- ZrSi2-type LuGe<sub>2</sub>: r²SCAN+SOC + Boltzmann transport (remark: the same calculation in r2SCAN missed its lab check) electron-phonon resistivity at 673 K along [100] 52.0 micro-ohm cm, phonon-limited electrical resistivity along b at 673 K 109 micro-ohm cm, electrical resistivity due to phonon scattering at 673 K, current along c 38.9 micro-ohm cm, ρ<sub>ph</sub>,avg at 673 K (average over directions) 55.4 micro-ohm cm